DFT results

## amorphous InGaZnO4 with 6.9 OH per nm², band of the O-Zn stretch of Zn bonded to two O (mixed with the In-O stretch of O bonded to Ga, In and Zn; one mode per cell) at the reacting site after the step O-H* + O-ZnEt* → (O)2Zn* + C2H6 (earlier: ZnEt2 binds at O-H and loses Et as C2H6), 1.2 nm² cell
GGA-PBEsol results
remark: not checked against measurements; one small patch, and a learned potential made the glass; the product may have lower forms; rough, from few k-points
infrared intensity per cell, sum of the two in-plane polarizations: 250 km/mol

## Q³ α-cristobalite SiO2(101) surface (4.9 SiOH nm⁻²), band of the bend of OH bonded to Hf and Zr (mixed with the Zr-O stretch of OH bonded to Hf and Zr; torsion of OH bonded to Si; the 2nd highest in wavenumber of 3 such; one mode per cell) at the reacting site after the step Zr-O-H* + HfCl4 → Zr-O-HfCl3* + HCl (earlier: ZrCl4 binds at O-H and loses Cl as HCl, then H2O replaces the grafted group's Cl with OH, releasing HCl (three times)), A_cell = 1.6 nm²
rev-vdW-DF2 results
remark: not checked against measurements; the product may have lower forms; less sure, as it couples to atoms that were held
IR intensity per cell with the field normal to the surface: 2.7 km/mol

## (0001)-oriented β-Si3N4 with 6.0 OH and 6.0 NH surface species per nm², band of the O-H stretch of hydrogen-bonded OH bonded to Si (one mode per cell) at the reacting site after the step O-H* + HfCl4 → O-HfCl3* + HCl, A_cell = 1.5 nm²
r2SCAN+rVV10 results
remark: not checked against measurements; the product may have lower forms
IR intensity per cell with the field normal to the surface: 0.6 km/mol

## OH-modified Si(111) with one Si–OH bond at every surface Si atom, band of the torsion of OH bonded to Si (mixed with the motion of the slab's own bonds; 5 modes per cell) at the reacting site before the step O-H* + HfCl4 → O-HfCl3* + HCl, A_cell = 1.2 nm²
rev-vdW-DF2 results
remark: not checked against measurements; an idealized termination; less sure, as it couples to atoms that were held
IR intensity per cell with the field normal to the surface: 0.0 km/mol

## Ru(0001), with a quarter layer of O in hcp hollows (2×2), band of the antisymmetric C-H stretch of CH3 bonded to Al (2 modes per cell) at the reacting site after the step AlMe3 → AlMe2* + Me*, 1.0 nm² cell
GGA-PBEsol results
remark: not checked against measurements; the product may have lower forms
IR intensity per cell with the field normal to the surface: 0.8 km/mol